Computed values

Formula	Symmetry	Case	Theory	Remark	Result
CoPtNi2	P2/m	-	LDA (VWN)	-	DOS near EF (about ±0.2 eV) 1.442 states/eV per atom; mean magnitude of the group velocity on the Fermi surface 2.438 10⁵ m/s; spin polarisation in the vicinity of the Fermi level -70.62 %; highest spin magnetic moment among all atomic sites 1.752 Bohr magnetons
CoTi₂	No. 225	-	LDA	-	DOS near EF (about ±0.2 eV) 0.914 states/eV per atom
HfRhGe	P-62m	-	PBEsol	-	DOS near EF (about ±0.2 eV) 0.663 states/eV per atom
MnNiP	P-62m	-1.5% biaxial strain in the (0001) plane	LDA	doubtful	DOS near EF (about ±0.2 eV) 0.773 states/eV per atom; mean in-plane stress (negative in compression) -4.443 GPa
ZrVN₂	No. 166	-	PBEsol	-	DOS near EF (about ±0.2 eV) 0.485 states/eV per atom; mean magnitude of the group velocity on the Fermi surface 4.501 10⁵ m/s
MnFe₃Ni₄	No. 10	+1.5% biaxial strain parallel to (001), zero out-of-plane strain	PBEsol	-	DOS near EF (about ±0.2 eV) 0.927 states/eV per atom; spin polarisation in the vicinity of the Fermi level -3.43 %; highest spin magnetic moment among all atomic sites 2.564 Bohr magnetons; mean in-plane stress (negative in compression) 6.530 GPa
Sc₃BN₄	No. 139	-	rVV10	-	DOS near EF (about ±0.2 eV) 0.030 states/eV per atom
WNbP₂Br₂	No. 187	+1.6% biaxial strain parallel to (0001), zero out-of-plane strain	r2SCAN+rVV10	-	DOS near EF (about ±0.2 eV) 0.694 states/eV per atom
beta-NiZn	Pm-3m	-	PBEsol	-	DOS near EF (about ±0.2 eV) 0.598 states/eV per atom; mean magnitude of the group velocity on the Fermi surface 4.441 10⁵ m/s
NbWS₂Se₂	-	sheet, biaxially strained in plane by +4.5%	revPBE	-	DOS near EF (about ±0.2 eV) 0.465 states/eV per atom; strain-induced change in total energy 52.21 meV atom⁻¹; mean in-plane 2D stress (positive = tensile) 5.234 N/m
hexagonal WC	-	in the unit cell of WN	r2SCAN	-	DOS near EF (about ±0.2 eV) 0.113 states/eV per atom
Ga₂AsCl	No. 31	+3.38% [001]/[010] shear strain	PBEsol	-	DOS near EF (about ±0.2 eV) 0.056 states/eV per atom; strain-induced change in total energy 2.147 meV atom⁻¹; shearing stress 0.956 GPa
ReSTe	No. 160	(0001)-plane biaxial strain: +2%	LDA	-	DOS near EF (about ±0.2 eV) 0.897 states/eV per atom; mean magnitude of the group velocity on the Fermi surface 2.581 10⁵ m/s
Cd6RuPtC2	P4/mmm	-	r2SCAN	-	DOS near EF (about ±0.2 eV) 0.435 states/eV per atom; spin polarisation in the vicinity of the Fermi level -26.96 %; highest spin magnetic moment among all atomic sites 1.451 Bohr magnetons
Pb₂ZrTaO₆	No. 123	-	LDA	-	DOS near EF (about ±0.2 eV) 0.445 states/eV per atom
Ni₃Pd₃Sn₂	No. 6	in the unit cell of Ni₃Cu₃Sn₂	r2SCAN	-	DOS near EF (about ±0.2 eV) 0.432 states/eV per atom
FeB4	Pnnm	-3% biaxial strain in the (010) plane	vdW-DF-C09	-	DOS near EF (about ±0.2 eV) 0.290 states/eV per atom
Ba₂PbSnO₆	No. 123	-	r2SCAN	doubtful	DOS near EF (about ±0.2 eV) 0.023 states/eV per atom
1T-TiSe2	P-3m1	-1.6% biaxial strain in the (0001) plane	LDA	-	DOS near EF (about ±0.2 eV) 0.334 states/eV per atom; mean magnitude of the group velocity on the Fermi surface 4.203 10⁵ m/s; strain-induced change in total energy 4.793 meV atom⁻¹; mean in-plane stress (negative in compression) -2.367 GPa
PbTiS₃	No. 221	under 1.5 GPa	revPBE	-	DOS near EF (about ±0.2 eV) 0.322 states/eV per atom
TaMoC₂	No. 123	+2% uniaxial strain parallel to [110]	r2SCAN+D3(BJ)	-	DOS near EF (about ±0.2 eV) 0.448 states/eV per atom; strain-induced change in total energy 8.285 meV atom⁻¹; σ_uniaxial (tensile > 0) 12.31 GPa
RuCuAl₂	No. 67	+2.4% [100] uniaxial strain, lateral dimensions fixed	PBEsol	-	DOS near EF (about ±0.2 eV) 0.515 states/eV per atom; strain-induced change in total energy 7.905 meV atom⁻¹; σ_uniaxial (tensile > 0) 7.716 GPa
PbSi₂	No. 156	-	PBE	-	DOS near EF (about ±0.2 eV) 0.096 states/eV per atom
MoReS₂Se₂	No. 8	-	LAK	-	DOS near EF (about ±0.2 eV) 0.395 states/eV per atom
AgZr2	I4/mmm	-	PBE	-	DOS near EF (about ±0.2 eV) 0.641 states/eV per atom
Ta3Si5	P4/mmm	at 5 GPa	PBEsol	-	DOS near EF (about ±0.2 eV) 0.763 states/eV per atom
SmLa	No. 166	-	PBEsol	-	DOS near EF (about ±0.2 eV) 4.552 states/eV per atom; mean magnitude of the group velocity on the Fermi surface 1.085 10⁵ m/s; spin polarisation in the vicinity of the Fermi level 70.68 %; highest spin magnetic moment among all atomic sites 5.605 Bohr magnetons; relative energy vs. the P4/mmm polymorph -16.42 meV atom⁻¹
Ni₂CuSn	No. 25	-	PBEsol	-	DOS near EF (about ±0.2 eV) 0.569 states/eV per atom
TaNbCN	No. 160	-	PBEsol	-	DOS near EF (about ±0.2 eV) 0.293 states/eV per atom; mean magnitude of the group velocity on the Fermi surface 7.676 10⁵ m/s
Na₂Mg₂GeSe	No. 25	-	r2SCAN	-	DOS near EF (about ±0.2 eV) 0.205 states/eV per atom
WMoCo₆	No. 187	-	r2SCAN	-	DOS near EF (about ±0.2 eV) 0.609 states/eV per atom; spin polarisation in the vicinity of the Fermi level 17.28 %; highest spin magnetic moment among all atomic sites 0.807 Bohr magnetons
Ti₂VC₃	No. 71	(100)-plane biaxial strain: -1%	PBEsol	-	DOS near EF (about ±0.2 eV) 0.329 states/eV per atom; strain-induced change in total energy 3.902 meV atom⁻¹; mean in-plane stress (negative in compression) -6.452 GPa